DFT results

1. magnesium indium selenide (P-1), gap: HSE06, wavelength: 1550, thickness: 500: DFT-r2SCAN calculated Kane energy at the minimum direct band gap 1.35 eV
2. InBa2O3Cl (P4/nmm): DFT-r2SCAN calculated Kane energy at the minimum direct band gap 2.23 eV
3. magnesium tetraphosphide (P21/c): r2SCAN+rVV10 calculated Kane energy at the minimum direct band gap 0.00 eV
4. VCu2KS4 (Ama2): r2SCAN+rVV10 calculated Kane energy at the minimum direct band gap 0.00 eV